First-principles data

Si(100)-2×1 with both atoms of every dimer capped by a single H, reaction Si-H* + Ti(NMe2)4 → Si-Ti(NMe2)3* + HNMe2 (ligand exchange on a hydrogen-ended surface), 1.18 nm² supercell by r2SCAN+rVV10 → length of the new Ti-Si bond in the product 2.69 Å